Simulation summary

GaAl6Sb7 (R3m) by PET-OMat-S (machine-learned potential) → E_f -0.15 eV/atom
double perovskite ScBa2SbO6 by HSE06 → E_f -2.82 eV/atom
W2VTa (#10) by SG4 → E_f -0.04 eV/atom
SnCu4Zr (#216) by HSE06 → E_f -0.05 eV/atom
ZrTi2N3 (P4/nmm) by mBEEF → E_f -1.78 eV/atom
Ba3Sr (Pmm2) by PET-OMAD-S (machine-learned potential) → E_f 0.01 eV/atom
NaSr2O2Br (#166) by r2SCAN → E_f -2.39 eV/atom
dicobalt nitride (#58) by BLYP (remark: doubtful: it includes the strain energy of another functional's geometry) → E_f 0.23 eV/atom
VMoTe4 (#187) by PBEsol (remark: doubtful: it includes the strain energy of another functional's geometry) → E_f -0.24 eV/atom
WNb5C3 (#156) by MACE-MPA-0 (machine-learned potential) → E_f -0.45 eV/atom
Lu2C (#164) by HSE06 (remark: doubtful: it includes the strain energy of another functional's geometry) → E_f -0.41 eV/atom
Ga2NbTi (#123) by RPA@r²SCAN → E_f -0.44 eV/atom
AuScCa2O6 (#225) by r²SCAN+D3(BJ) → E_f -2.25 eV/atom
Pb3BaSe4 (#65) by r2SCAN → E_f -1.09 eV/atom
Hf2SnSiO8 (#71) by TPSS (remark: doubtful: it includes the strain energy of another functional's geometry) → E_f -2.81 eV/atom
LaTiZnGe2 (I-4m2) by r2SCAN → E_f -0.67 eV/atom
NbTi3 (#38) by r2SCAN → E_f 0.06 eV/atom
SnPdCa2 (#123) by HSE06 (remark: doubtful: it includes the strain energy of another functional's geometry) → E_f -0.69 eV/atom
NaHgSbTe4 (I-4) by HSE06 → E_f -0.25 eV/atom
sodium carbide (#71) by MACE-MPA-0 (machine-learned potential) → E_f 0.15 eV/atom; vs measured: NaC (I41/acd): formation enthalpy 0.04451 eV/atom (298 K)
Li2Hf (#191) by r2SCAN → E_f 0.41 eV/atom
SnMn3Ge2 (#191) by SevenNet-l3i5 (machine-learned potential) → E_f -0.11 eV/atom
NiRh2 (#71) by r2SCAN → E_f 0.05 eV/atom
Cd2Mg2CsP3 (#166) by LDA → E_f -0.47 eV/atom
ZnPtIrZr (#119) by r²SCAN+D3(BJ) → E_f -0.87 eV/atom
AuSr2LiO4 (#123) by PBEsol → E_f -1.99 eV/atom
Ru3Ti2Ta (#123) by PBEsol → E_f -0.61 eV/atom
NbTaC2 (P4mm) by MS2 (remark: doubtful: it includes the strain energy of another functional's geometry) → E_f -0.58 eV/atom
Mg2La3ScZr2O2 (Fmmm) by r2SCAN → E_f -1.17 eV/atom
Ag2BiGaTe4 (I-4) by MACE-MPA-0 (machine-learned potential) → E_f -0.19 eV/atom
GaK3P2O8 (#12) by LDA (remark: doubtful: it includes the strain energy of another functional's geometry) → E_f -2.54 eV/atom
Ag8AuCu3 (#12) by r²SCAN+D3(BJ)+SOC → E_f 0.07 eV/atom